Simulation summary

We ran r2SCAN with HSE06 band edges on a film of α-FeSi<sub>2</sub> on Si(100), with Zr segregation (remark: this method failed its lab check) and found that its electron barrier is 0.44 eV and its hole barrier is 0.67 eV.
We ran r2SCAN+rVV10 with HSE06 band edges on SrIn<sub>2</sub>O<sub>4</sub>(100) [Pnma] covered by HfSiO<sub>4</sub>(100) [I4<sub>1</sub>/amd] and found that its valence offset (film less substrate) is -0.51 eV and its conduction offset (film less substrate) is 3.29 eV.
When ScAlN<sub>2</sub>(110) [Pmc2<sub>1</sub>] [wurtzite (10-10)] covered by Cu<sub>2</sub>HgSiTe<sub>4</sub>(110) [I-42m] is calculated with r2SCAN+rVV10 with HSE06 band edges, the valence offset (film less substrate) is 1.05 eV and the conduction offset (film less substrate) is -2.46 eV.
When Ge(001)/NiGe(212) heterointerface with Si atoms occupying Ge sites (areal density 1.55 × 10¹⁴ cm⁻²) is calculated with HSE06 hybrid DFT (remark: an idealized interface; the same calculation in r2SCAN failed its lab check), the electron barrier is 0.63 eV and the hole barrier is 0.11 eV.
When the Al<sub>0.875</sub>Ga<sub>0.125</sub>As/Al<sub>0.1875</sub>Ga<sub>0.8125</sub>As<sub>0.75</sub>P<sub>0.25</sub> interface (substrate: GaAs(001)) is calculated with HSE06 with spin–orbit coupling, the electron barrier from the first layer into the second is 0.095 eV, the hole barrier from the first layer into the second is -0.328 eV, the calculated first layer's gap is 1.965 eV and the calculated second layer's gap is 1.731 eV.
We ran a dielectric-dependent hybrid with spin–orbit coupling on β-AlGaO3/β-Al0.75Ga1.25O3 on β-Ga2O3(001) (remark: this method failed a lab check: barrier for holes) and found that its hole barrier from the first layer into the second is -0.069 eV.
When CaSnO<sub>3</sub>(10-14) [R-3] with a Hf<sub>3</sub>AlN(001) [Cmcm] overlayer is calculated with r2SCAN+rVV10 with HSE06 band edges (remark: this method failed a lab check: a barrier's change between two metals on one substrate), the electron barrier is 0.08 eV and the hole barrier is 4.73 eV.
When BAs(111)B [F-43m] covered by C(111) [Fd-3m] is calculated with r2SCAN+rVV10 with HSE06 band edges, the valence offset (film less substrate) is -1.22 eV and the conduction offset (film less substrate) is 2.33 eV.
When Sc<sub>0.6</sub>Sr<sub>0.4</sub>O<sub>0.79</sub>N<sub>0.34</sub>/4H-SiC is calculated with r2SCAN with hybrid band edges (remark: a learned potential made the glass), the hole barrier is 0.306 eV.
When P6/mmm CoSn(0001) on Fm-3m ZrO2(111) is calculated with r2SCAN+rVV10 with HSE06 band edges (remark: this method failed a lab check: a barrier's change between two metals on one substrate), the electron barrier is 1.58 eV and the hole barrier is 3.41 eV.
When a film of Zr<sub>2</sub>Rh on AlN(000-1) is calculated with r2SCAN with HSE06 band edges (remark: this method failed its lab check), the electron barrier is 1.70 eV and the hole barrier is 3.91 eV.
When TiC on InP(110) is calculated with r2SCAN with HSE06 band edges (remark: this method failed a lab check: a barrier's change between two contacts on one III–V crystal; this method failed a lab check: a barrier's change between two nitrides or other such compounds on Si or Ge), the electron barrier is 0.10 eV and the hole barrier is 1.23 eV.
When LaVO<sub>4</sub>(001) [P2<sub>1</sub>/c] with a Mo<sub>3</sub>Ge(100) [Pm-3n] overlayer is calculated with r2SCAN+rVV10 with HSE06 band edges (remark: this method failed a lab check: a barrier's change between two metals on one substrate), the electron barrier is 0.77 eV and the hole barrier is 4.35 eV.
We ran r2SCAN meta-GGA on H as an interstitial at the interface of ScSi(010) on Si(001) (1.69×10¹⁴ per cm²) (remark: an idealized interface; this method failed its lab check) and found that its energy relative to the main interface site (as an interstitial, in the interior of Si) is 1.90 eV, its energy relative to the main interface site (as an interstitial, in the interface) is 0.00 eV and its energy relative to the main interface site (as an interstitial, in the interior of ScSi) is -0.08 eV.
When La0.5Bi0.5Al0.75Sc0.25O3/LaAlO3 on La0.5Bi0.5Al0.75Sc0.25O3(001) is calculated with a dielectric-dependent hybrid with spin–orbit coupling (remark: this method failed a lab check: barrier for electrons), the electron barrier from the first layer into the second is 1.254 eV.
We ran HSE06 with r2SCAN's spin-orbit shift on a WSe<sub>2</sub>/GaSe van der Waals heterostructure and found that its calculated lower sheet's gap is 2.983 eV and its calculated upper sheet's gap is 1.720 eV.
When a film of YSi on AlGaN<sub>2</sub>(10-10) is calculated with r2SCAN meta-GGA, the interface energy is 0.89 J/m².
We ran r2SCAN+rVV10 with HSE06 band edges on Pm-3m VIr3(110) on Imma Ca3GeO(001) (remark: this method failed a lab check: a barrier's change between two metals on one substrate) and found that its electron barrier is 0.69 eV and its hole barrier is -0.08 eV.
We ran r2SCAN+rVV10 on Fm-3m Pt(100) on Pbca PdSe2(001) and found that its shortest distance across is 2.36 Å and its interface dipole is 1.09 eV.
We ran r2SCAN meta-GGA on a film of ZrGa<sub>2</sub> on 3C-SiC(100) and found that its interface energy is 2.05 J/m².
We ran r2SCAN with HSE06 band edges on a film of Sn on diamond(100) (remark: this method failed its lab check) and found that its electron barrier is 4.49 eV and its hole barrier is 0.80 eV.
We ran r2SCAN+rVV10 with HSE06 band edges on P41212 TeO2(100) on R-3c AlF3(01-12) and found that its valence offset (film less substrate) is 5.23 eV and its conduction offset (film less substrate) is -1.39 eV.
We ran r2SCAN meta-GGA on the Al<sub>2</sub>O<sub>3</sub>–crystalline HfN interface, interfacial oxygen 4.5 nm⁻² (remark: a learned potential made the glass; this method failed its lab check) and found that its effective work function is 3.929 eV.
When CdGeAs<sub>2</sub>(110) [I-42d] covered by AgInS<sub>2</sub>(110) [I-42d] is calculated with HSE06 hybrid DFT (remark: not checked against measurements), the valence offset (film less substrate) is -0.89 eV and the conduction offset (film less substrate) is 0.12 eV.